First-principles data

Q: What does DFT-r2SCAN give for barium zirconium trisilicate (P6̄c2)?
A: The Zr quadrupolar coupling constant CQ (absolute value) is 0.315 MHz, the maximum zirconium nuclear quadrupole resonance (NQR) frequency is 0.094 MHz, the electric field gradient Vzz at Si is 2.61 ×10²¹ V/m² and the electric field gradient asymmetry η at the silicon nucleus is 0.53.

Q: What does DFT-r2SCAN give for TiTaZn₂ intermetallic (P4/mmm)?
A: The Ta quadrupolar coupling constant CQ (absolute value) is 1543 MHz, the maximum tantalum nuclear quadrupole resonance (NQR) frequency is 331 MHz, the electric field gradient Vzz at Zn is -4.65 ×10²¹ V/m², the electric field gradient asymmetry η at the zinc nucleus is 0.00, the Zn quadrupolar coupling constant CQ (absolute value) is 13.7 MHz and the maximum zinc nuclear quadrupole resonance (NQR) frequency is 4.11 MHz.

Task: estimate the r²SCAN+rVV10 result for Hg₂OI (C2/c).
Answer: I quadrupolar coupling constant CQ (absolute value) 240 MHz and maximum iodine nuclear quadrupole resonance (NQR) frequency 67.9 MHz

Q: What does r²SCAN+rVV10 give for cesium scandium chloride (CsScCl₃) (P6₃/mmc)?
A: The Sc quadrupolar coupling constant CQ (absolute value) is 25.9 MHz, the maximum scandium nuclear quadrupole resonance (NQR) frequency is 5.55 MHz, the electric field gradient Vzz at Cl is -2.38 ×10²¹ V/m², the electric field gradient asymmetry η at the chlorine nucleus is 0.80, the Cl quadrupolar coupling constant CQ (absolute value) is 4.71 MHz and the maximum chlorine nuclear quadrupole resonance (NQR) frequency is 2.59 MHz.

Task: estimate the DFT-r2SCAN result for BaSrMgTaO₆ (F4̄3m).
Answer: O quadrupolar coupling constant CQ (absolute value) 1.54 MHz and maximum oxygen nuclear quadrupole resonance (NQR) frequency 0.422 MHz

Task: estimate the DFT-r2SCAN result for SrAuIn intermetallic (P6̄2m).
Answer: In quadrupolar coupling constant CQ (absolute value) 37.5 MHz and maximum indium nuclear quadrupole resonance (NQR) frequency 6.18 MHz

Task: estimate the r²SCAN+rVV10 result for Cs₂IrBr₂F₄ (I4/mmm).
Answer: Br quadrupolar coupling constant CQ (absolute value) 342 MHz, maximum bromine nuclear quadrupole resonance (NQR) frequency 171 MHz, electric field gradient Vzz at F 15.8 ×10²¹ V/m² and electric field gradient asymmetry η at the fluorine nucleus 0.54

Q: What does DFT-r2SCAN give for BaMgAlSn₂ intermetallic (I4̄m2)?
A: The Mg quadrupolar coupling constant CQ (absolute value) is 1.75 MHz, the maximum magnesium nuclear quadrupole resonance (NQR) frequency is 0.524 MHz, the electric field gradient Vzz at Al is 0.29 ×10²¹ V/m², the electric field gradient asymmetry η at the aluminum nucleus is 0.00, the Al quadrupolar coupling constant CQ (absolute value) is 1.03 MHz and the maximum aluminum nuclear quadrupole resonance (NQR) frequency is 0.308 MHz.

Q: What does r²SCAN+rVV10 give for K3NaMgCl6 (R-3c)?
A: The Na quadrupolar coupling constant CQ (absolute value) is 1.47 MHz, the maximum sodium nuclear quadrupole resonance (NQR) frequency is 0.734 MHz, the electric field gradient Vzz at Mg is -0.139 ×10²¹ V/m², the electric field gradient asymmetry η at the magnesium nucleus is 0.00, the Mg quadrupolar coupling constant CQ (absolute value) is 0.669 MHz and the maximum magnesium nuclear quadrupole resonance (NQR) frequency is 0.201 MHz.

Task: estimate the DFT-r2SCAN result for BaNiZn intermetallic (Pnma).
Answer: Ni quadrupolar coupling constant CQ (absolute value) 17.6 MHz, maximum nickel nuclear quadrupole resonance (NQR) frequency 8.94 MHz, electric field gradient Vzz at Zn 7.66 ×10²¹ V/m², electric field gradient asymmetry η at the zinc nucleus 0.01, Zn quadrupolar coupling constant CQ (absolute value) 22.6 MHz and maximum zinc nuclear quadrupole resonance (NQR) frequency 6.78 MHz

Task: estimate the DFT-r2SCAN result for HfZrNbAu intermetallic (P4mm).
Answer: Zr quadrupolar coupling constant CQ (absolute value) 15.3 MHz, maximum zirconium nuclear quadrupole resonance (NQR) frequency 4.59 MHz, electric field gradient Vzz at Nb 10.5 ×10²¹ V/m², electric field gradient asymmetry η at the niobium nucleus 0.00, Nb quadrupolar coupling constant CQ (absolute value) 80.9 MHz and maximum niobium nuclear quadrupole resonance (NQR) frequency 13.5 MHz

Q: What does DFT-r2SCAN give for Mg₂ZrCu intermetallic (P4mm)?
A: The Cu quadrupolar coupling constant CQ (absolute value) is 2.76 MHz and the maximum copper nuclear quadrupole resonance (NQR) frequency is 1.38 MHz.

Task: estimate the r²SCAN+rVV10 result for nickel scandium indium telluride (NiScInTe₃) (Cmcm).
Answer: Sc quadrupolar coupling constant CQ (absolute value) 5.39 MHz, maximum scandium nuclear quadrupole resonance (NQR) frequency 1.16 MHz, electric field gradient Vzz at In -2.54 ×10²¹ V/m², electric field gradient asymmetry η at the indium nucleus 0.34, In quadrupolar coupling constant CQ (absolute value) 47.5 MHz and maximum indium nuclear quadrupole resonance (NQR) frequency 7.84 MHz

Q: What does DFT-r2SCAN give for La₂N₂Te (C2/c)?
A: The N quadrupolar coupling constant CQ (absolute value) is 2.49 MHz, the maximum nitrogen nuclear quadrupole resonance (NQR) frequency is 1.99 MHz, the electric field gradient Vzz at Te is 7.06 ×10²¹ V/m² and the electric field gradient asymmetry η at the tellurium nucleus is 0.86.

Q: What does r²SCAN+rVV10 give for lithium platinum iodide (Li₂PtI₆) (R3̄)?
A: The I quadrupolar coupling constant CQ (absolute value) is 1289 MHz and the maximum iodine nuclear quadrupole resonance (NQR) frequency is 386 MHz.

Task: estimate the DFT-r2SCAN result for SrLaN4 (C2).
Answer: La quadrupolar coupling constant CQ (absolute value) 44.9 MHz and maximum lanthanum nuclear quadrupole resonance (NQR) frequency 9.43 MHz

Task: estimate the DFT-r2SCAN result for HfNi₄Al₈ intermetallic (I4/mmm).
Answer: Ni quadrupolar coupling constant CQ (absolute value) 13.3 MHz and maximum nickel nuclear quadrupole resonance (NQR) frequency 6.71 MHz

Q: What does DFT-r2SCAN give for magnesium manganese gold nitride (MgMn₂AuN) (P4/mmm)?
A: The Mn quadrupolar coupling constant CQ (absolute value) is 73.5 MHz, the maximum manganese nuclear quadrupole resonance (NQR) frequency is 21.8 MHz, the electric field gradient Vzz at N is -1.74 ×10²¹ V/m², the electric field gradient asymmetry η at the nitrogen nucleus is 0.00, the N quadrupolar coupling constant CQ (absolute value) is 0.862 MHz and the maximum nitrogen nuclear quadrupole resonance (NQR) frequency is 0.647 MHz.

Task: estimate the r²SCAN+rVV10 result for (C₆H₁₀N₂)(ClO₄)₂ (P1̄).
Answer: Cl quadrupolar coupling constant CQ (absolute value) 0.697 MHz and maximum chlorine nuclear quadrupole resonance (NQR) frequency 0.361 MHz

Q: What does DFT-r2SCAN give for La4CuAl (P21/m)?
A: The Al quadrupolar coupling constant CQ (absolute value) is 2.45 MHz and the maximum aluminum nuclear quadrupole resonance (NQR) frequency is 0.704 MHz.

Q: What does DFT-r2SCAN give for iron gallium germanide (Fe₈GaGe₂) (Immm)?
A: The Ge quadrupolar coupling constant CQ (absolute value) is 3.46 MHz and the maximum germanium nuclear quadrupole resonance (NQR) frequency is 0.568 MHz.

Q: What does DFT-r2SCAN give for CaZn₃In intermetallic (Cmme)?
A: The In quadrupolar coupling constant CQ (absolute value) is 101 MHz and the maximum indium nuclear quadrupole resonance (NQR) frequency is 16.5 MHz.

Task: estimate the DFT-r2SCAN result for Ni₂Au₂In intermetallic (P4/mbm).
Answer: In quadrupolar coupling constant CQ (absolute value) 417 MHz and maximum indium nuclear quadrupole resonance (NQR) frequency 69.5 MHz

Q: What does DFT-r2SCAN give for NiRuGaAl (Pmmm)?
A: The Ru quadrupolar coupling constant CQ (absolute value) is 16.0 MHz, the maximum ruthenium nuclear quadrupole resonance (NQR) frequency is 4.68 MHz, the electric field gradient Vzz at Ga is -4.00 ×10²¹ V/m², the electric field gradient asymmetry η at the gallium nucleus is 0.92, the Ga quadrupolar coupling constant CQ (absolute value) is 16.5 MHz and the maximum gallium nuclear quadrupole resonance (NQR) frequency is 9.35 MHz.